Simulation summary

[ωB97X-D3(BJ)] the reactant complex of the gas-phase protolysis Ga(C2H5)3 + PH3 → Ga(C2H5)2(PH2) + C2H6, singlet: r_H–C (bond formed during the reaction) = 3.69 Å, bond order (Mayer) of the H–C bond formed on going from reactants to products = 0.00
[ωB97X-D3(BJ)] intermediate of the gas-phase protolysis ScCp3 + N2H4 → Sc(NH2NH)Cp2 + CpH, spin multiplicity 1, reacting bonds limited to the existing H-N and the new Sc-N: r_H–C (bond formed during the reaction) = 2.06 Å, bond order (Mayer) of the H–C bond formed on going from reactants to products = 0.15